First-principles data

Compound; Symmetry; Method; Interband ε2 (3 eV); Interband ε2 (5 eV)
YSe3; Cmcm; r2SCAN+rVV10; 2.9; 8.7